Within hybrid DFT (HSE06), PtY<sub>6</sub>O<sub>12</sub> (R-3, No. 148) is found to have a calculated minimum direct energy gap of 0.79 eV.

Ga<sub>2</sub>InIr (Cmcm, No. 63) was studied in DFT (r2SCAN), where its calculated band gap with SOC equals 0.00 eV.

Within DFT (r2SCAN), FeRuTe4 (P2/m) is found to have a band gap pressure coefficient of -4.3 meV/GPa, a calculated ∂E<sub>g</sub>/∂(ln V) of 0.45 eV, a calculated direct-gap volume deformation potential a<sub>V</sub> of -0.56 eV and a bulk modulus of elasticity of 105 GPa.

Within DFT (r2SCAN), Y3Cr2N6 (C2/m) is found to have a calculated band-gap energy of 0.00 eV.

NpY<sub>3</sub>Rb<sub>4</sub>S<sub>8</sub> (R-3m, No. 166) was studied in r²SCAN+rVV10, where its Bader partial charge averaged over Rb sites equals 0.80 e, its Bader partial charge averaged over Y sites equals 2.04 e, its Bader partial charge averaged over Np sites equals 1.90 e and its Bader partial charge averaged over S sites equals -1.40 e.

CaRa<sub>2</sub>C<sub>6</sub>O<sub>6</sub>N<sub>6</sub> (R-3, No. 148) was studied in r²SCAN shifted to the HSE06 gap, where its E<sub>onset</sub> (direct absorption, α = 1/μm) equals 6.11 eV, its calculated optical absorption onset relative to E<sub>g</sub> equals 0.04 eV, its E<sub>onset</sub> (direct absorption, α = 10/μm) equals 6.14 eV, its 589 nm absorption coefficient due to k-conserving transitions equals 0.00 per μm and its theoretical maximum power conversion efficiency of a 0.5 μm thick solar cell from direct absorption equals 0.0 %.

Within DFT (r2SCAN), Sc<sub>2</sub>VO<sub>8</sub>As (I-4m2, No. 119) is found to have a main component V<sub>zz</sub> of the EFG tensor at V of -4.05 ×10²¹ V/m², a V quadrupolar asymmetry parameter η<sub>Q</sub> of 0.00, a size of the V NMR quadrupolar coupling C<sub>Q</sub> of 5.09 MHz, a V NQR frequency ν<sub>NQR</sub> (highest line) of 1.09 MHz, a main component V<sub>zz</sub> of the EFG tensor at As of -2.98 ×10²¹ V/m² and an As quadrupolar asymmetry parameter η<sub>Q</sub> of 0.00.

Within r²SCAN+rVV10, MnLaBaSe<sub>3</sub> (Cmcm, No. 63) is found to have a calculated band-gap energy of 0.00 eV.